Compound	Symmetry	Case	lab value	Theory	Remark	Result
amorphous La2Hf2O7	-	interstitial Cl, mean over sites	-	DFT-HSE06	this method failed its lab check; a learned potential made the glass	transition level above valence band (0/-1) 0.90 eV; transition level below conduction band (0/-1) 4.43 eV
CsV(SO4)2	P-3	temp. 300 K	-	r2SCAN+U	-	median free path (heat carriers) 5.5 nm; median lifetime (heat carriers) 2.9 ps
TaP(001) deposited on Ca2SiO4(100)	-	-	-	r2SCAN+rVV10	this method failed a lab check: work of separation	work of separation 0.43 J/m²
SrPtAl	Pbcm	-	-	DFT-r2SCAN	-	field gradient Vzz (Pt) 20.8 ×10²¹ V/m²; field gradient's asymmetry (Pt) 0.42
o-Zr3N4	-	-	-	HSE06+SOC	-	undoped Seebeck coefficient with scattering by density of states (900 K) 718 μV/K
Sr3Au2Zn2P4	P-3m1	-	-	DFT-r2SCAN	-	field gradient Vzz (Au) 59.7 ×10²¹ V/m²; field gradient's asymmetry (Au) 0.00; quadrupole coupling size (Au) 790 MHz; highest NQR line (Au) 395 MHz
Na2BeB2O5	C2/c	interstitial B	-	DFT-HSE06	further charges may be stable	transition level above valence band (+3/+1) 3.36 eV; transition level below conduction band (+3/+1) 3.40 eV; transition level above valence band (+1/0) 4.71 eV; transition level below conduction band (+1/0) 2.05 eV; transition level above valence band (0/-1) 4.94 eV; transition level below conduction band (0/-1) 1.82 eV
Cu2NiS3	Imm2	-	-	r2SCAN+SOC	-	orbital moments (spins along [−0.92 1 0], Ni) 0.067 μB
CdIn4Sb4Se	R3m	hole carriers	-	HSE06+SOC	-	Seebeck coefficient at 600 K (doping 1e+18 per cm³) 8 μV/K
KMoH2Br8	P-1	-	-	r2SCAN+U+rVV10 shifted to the HSE06 gap	-	direct absorption at 589 nm 14 per μm
wurtzite-stannite Cu2CdSiS4	-	geometry: r2SCAN	band gap 2.45 eV (orthorhombic)	G0W0 and the Wannier-Mott model, for the lowest exciton, which may be dark or indirect	with the binding by the Wannier–Mott model	calculated optical gap 2.30 eV
Mg2MnAl3	Cmcm	-	-	r2SCAN+SOC	-	magnetic anisotropy constant 0.015 MJ/m³; magnetic anisotropy energy 0.0099 meV per magnetic atom
Pm-3m NbIr3(100) on Cm B4C(010)	-	-	-	r2SCAN+rVV10	-	interface dipole 0.00 eV
MoN on an AlGaAs2(001) substrate	-	-	-	DFT-r2SCAN	-	interface energy -0.20 J/m²
BiSc(BO3)2	R-3	Bi-site Pb, growth conditions giving the lowest defect formation energy	-	r2SCAN with HSE06 band edges	-	formation energy with Fermi level in mid gap -0.38 eV
CuAl(10-1) deposited on B4C(010)	-	-	-	r2SCAN+rVV10	-	interface dipole -0.24 eV
Rb3MnF7	P4/mbm	-	-	r2SCAN+SOC	-	orbital moments (spins along c, Mn) -0.015 μB
K6FeF12	R-3	-	-	r2SCAN+U shifted to the HSE06 gap	-	refractive index at long wavelengths 1.43; electronic permittivity 2.05; refractive index at 589 nm 1.47; birefringence at long wavelengths 0.016; birefringence at 589 nm 0.040; onset of direct absorption at 1 per μm 2.44 eV
ZnAs(100)/Si2CN4(100) interface	-	-	-	r2SCAN+rVV10 with HSE06 band edges	-	valence offset (film less substrate) 2.43 eV; conduction offset (film less substrate) -2.43 eV
Mg4ZnO5	C2/m	Mg interstitial	-	DFT-HSE06	further charges may be stable	transition level above valence band (+2/+1) 3.78 eV; transition level below conduction band (+2/+1) 1.61 eV; transition level above valence band (+1/0) 4.35 eV; transition level below conduction band (+1/0) 1.05 eV
Ir2FeAl	P4/mmm	-	-	r2SCAN+SOC	-	orbital moments (spins along c, Fe) 0.071 μB; orbital moments (spins along c, Al) -0.001 μB; orbital moments (spins along a, Fe) 0.078 μB
Ba3Sr3Sb4As2	P-62m	-	-	r2SCAN+rVV10 shifted to the HSE06 gap	-	refractive index at 589 nm 3.16
ZnTa2O6	Pbcn	Zn-site Al, growth conditions giving the lowest defect formation energy	-	r2SCAN with HSE06 band edges	further charges may be stable	formation energy with Fermi level in mid gap -0.92 eV
BaTi4Se8	R-3m	-	-	DFT-HSE06	-	sizes of the largest moments within atomic spheres (Ti) 0.80 μB
BaPt2Zn4	P42/mnm	-	-	DFT-r2SCAN	-	field gradient Vzz (Pt) 33.1 ×10²¹ V/m²; field gradient's asymmetry (Pt) 0.35
Ti3PtZn2	P4mm	-	-	r2SCAN+SOC	-	magnetic anisotropy constant 0.23 MJ/m³; magnetic anisotropy energy 0.14 meV per magnetic atom
Ag2Ga2SeS3	C2	V on Ga's site	-	DD-RSH-CAM	-	transition level above valence band (0/-1) 2.27 eV; transition level below conduction band (0/-1) 0.27 eV
Sr2RuAuN	P4/mmm	-	-	DFT-r2SCAN	-	field gradient Vzz (Au) 5.89 ×10²¹ V/m²; field gradient's asymmetry (Au) 0.00; quadrupole coupling size (Au) 77.9 MHz; highest NQR line (Au) 39.0 MHz
Ba4AuO	I41/a	-	-	DFT-r2SCAN	-	magnetic moment 0.00 μB per atom
Ta8Nb2Au	C2/m	-	-	DFT-r2SCAN	-	quadrupole coupling size (Au) 320 MHz; highest NQR line (Au) 161 MHz
PtSi3P2	P1	Pt vacancy, position 1a, x/a = 0, y/b = 0, z/c = 0	-	DFT-HSE06	-	transition level above valence band (0/-1) 0.57 eV; transition level below conduction band (0/-1) 0.45 eV; transition level above valence band (-1/-2) 0.93 eV; transition level below conduction band (-1/-2) 0.09 eV
V2PdN	Pmmn	-	-	r2SCAN+SOC	-	magnetic anisotropy constant 0.13 MJ/m³; magnetic anisotropy energy 0.038 meV per magnetic atom